Calculations on InGa3As2Sb2 (Amm2) with HSE06 yield a calculated VBM–CBM gap of 0.29 eV.
Calculations on KSnP (P3m1, No. 156) with ωB97X yield a calculated VBM–CBM gap of 5.71 eV.
Calculations on LaZn2AlGe (Imm2) with r2SCAN yield a volumetric mass density of 6.265 g cm⁻³, an average nearest-neighbor distance ⟨d$_{NN}$⟩ of 2.642 Å, an a of 4.259 Å, a cell length b of 4.276 Å, a lattice constant c of 10.75 Å and a ⟨d$_{NN}$⟩ (Al site, 4-fold coordination) of 2.580 Å.
With r2SCAN+D3(BJ), we obtain for ZrSnSSe$_3$ (Cm, No. 8) an average volume per atom of 25.2 Å3/atom.
Calculations on RaCd$_2$P$_2$ (P$\bar{3}$m1, No. 164) with MGGAC yield a reciprocal of the direction-averaged inverse hole effective mass of 0.260 m_0.
Calculations on PtCu$_3$ (Pm$\bar{3}$m, No. 221) (+2.4% (001) biaxial strain, out-of-plane dimension fixed) with SevenNet-0 (machine-learned potential) yield a lowest optical-branch frequency at the BZ center (negative for an imaginary mode) of 94.38 1/cm.
With PBEsol, we obtain for BaRuP (P4/nmm, No. 129) a c$_{33}$ of 32.22 GPa, a c$_{44}$ of 5.19 GPa and a Hill-averaged Poisson ratio of 0.256.
Calculations on C54 TiSi2 (Fddd) (+1.6% biaxial strain in the (100) plane) with r2SCAN yield a near-Fermi-level density of states (DOS, window half-width ≈ 0.2 eV) of 0.359 states/eV per atom, a free-carrier plasma energy averaged over all directions of 5.248 eV, a direction-averaged ρλ of 12.11 10⁻¹⁶ Ω m², a strain energy per atom of 8.386 meV/atom and a mean in-plane normal stress in the tension-positive convention of 5.712 GPa. Measurements on unstrained TiSi2 (Fddd) find a plasma energy of 4.2 eV (optical).